{"formula": "Si dangling bond (backed by two Si and one O) with added S near the interface of SiO2 on Si0.75Ge0.25(001) strained to Si", "case": "0.8 Å into the Si0.75Ge0.25 from interface 2", "xc": "r2SCAN meta-GGA", "remark": "one site in one model; a metastable level in HSE06; a lower structure may be missing; the passivant also bonds to other atoms; the same calculation in HSE06 missed its lab check", "ε(+1/0) − E_VBM, Si0.75Ge0.25 [eV]": 0.19, "ε(0/-1) − E_VBM, Si0.75Ge0.25 [eV]": 0.16}